Calculated properties

crystal  space group  system  method  remark  result
PdZn₃N  Pm3̄m  -  PBEsol  -  Drude plasma energy ħω_p averaged over directions 5.188 eV; orientationally averaged ρλ figure of merit 10.85 10⁻¹⁶ Ω m²; Poisson's ratio (Voigt–Reuss–Hill average) 0.390; aggregate compressional wave velocity V_P 4.658 km/s; polycrystalline transverse sound velocity 1.981 km/s; θ_D^el 283.2 K
LaSnN  P4/nmm  -  PBEsol  -  Drude plasma energy ħω_p averaged over directions 4.173 eV; basal-plane Drude plasma energy ħω_p 5.025 eV; ħω_p,c 1.323 eV; orientationally averaged ρλ figure of merit 13.73 10⁻¹⁶ Ω m²; ρλ figure of merit for basal-plane transport 9.685 10⁻¹⁶ Ω m²; ρλ along the c-axis 83.13 10⁻¹⁶ Ω m²
HfZr₂Zn₃  P4/mmm  -  r²SCAN  doubtful  Drude plasma energy ħω_p averaged over directions 1.945 eV; basal-plane Drude plasma energy ħω_p 2.012 eV
La2RuGe  Amm2  -  PBEsol  doubtful  Drude plasma energy ħω_p averaged over directions 3.011 eV; orientationally averaged ρλ figure of merit 22.35 10⁻¹⁶ Ω m²; polycrystalline transverse sound velocity 1.585 km/s; θ_D^el 184.0 K
Sn₃Te  P4/mmm  -  r²SCAN  -  Drude plasma energy ħω_p averaged over directions 6.548 eV; basal-plane Drude plasma energy ħω_p 6.371 eV; ħω_p,c 6.888 eV; orientationally averaged ρλ figure of merit 14.11 10⁻¹⁶ Ω m²; ρλ figure of merit for basal-plane transport 14.91 10⁻¹⁶ Ω m²; ρλ along the c-axis 12.74 10⁻¹⁶ Ω m²
Y₂Pt₂Ag  Immm  in the Y₂Pt₂Cu lattice  PBEsol  -  Drude plasma energy ħω_p averaged over directions 3.596 eV; orientationally averaged ρλ figure of merit 18.50 10⁻¹⁶ Ω m²
CaYIr₄  F4̄3m  -  PBEsol  -  Drude plasma energy ħω_p averaged over directions 3.409 eV; orientationally averaged ρλ figure of merit 12.90 10⁻¹⁶ Ω m²; Poisson's ratio (Voigt–Reuss–Hill average) 0.323; aggregate compressional wave velocity V_P 4.676 km/s; polycrystalline transverse sound velocity 2.389 km/s; θ_D^el 307.0 K
TiPtGe  P6₃/mmc  -  r²SCAN  -  Drude plasma energy ħω_p averaged over directions 4.967 eV; basal-plane Drude plasma energy ħω_p 3.431 eV; ħω_p,c 7.104 eV; orientationally averaged ρλ figure of merit 9.008 10⁻¹⁶ Ω m²; ρλ figure of merit for basal-plane transport 24.34 10⁻¹⁶ Ω m²; ρλ along the c-axis 3.986 10⁻¹⁶ Ω m²
Ba₂Li₃Al  Cm  in the Ba₂Zn₃Al lattice  PBEsol  -  Drude plasma energy ħω_p averaged over directions 1.708 eV; orientationally averaged ρλ figure of merit 52.67 10⁻¹⁶ Ω m²
Hf₂IrNi₃  R3̄m  -  r²SCAN  doubtful  Drude plasma energy ħω_p averaged over directions 3.615 eV; basal-plane Drude plasma energy ħω_p 3.615 eV; ħω_p,c 3.616 eV
In₃Li  Pm3̄m  in the In₃Ga lattice  r2SCAN+D3(BJ)-ATM  -  Drude plasma energy ħω_p averaged over directions 8.799 eV; orientationally averaged ρλ figure of merit 8.832 10⁻¹⁶ Ω m²
NbV2  Fd-3m  -  PBEsol  -  Drude plasma energy ħω_p averaged over directions 3.335 eV; orientationally averaged ρλ figure of merit 7.905 10⁻¹⁶ Ω m²; Poisson's ratio (Voigt–Reuss–Hill average) 0.432; aggregate compressional wave velocity V_P 5.697 km/s; polycrystalline transverse sound velocity 1.974 km/s; θ_D^el 272.7 K